DFT (r2SCAN) gives Ga5Zn6Ag (space group Pmmm, no. 47) a resistivity times mean free path along worst axis of 14.6 ×10⁻¹⁶ Ω m².
DFT (r2SCAN) gives Y2Au3Zn4Ga (space group P-4m2) a resistivity times mean free path along worst axis of 18.9 ×10⁻¹⁶ Ω m².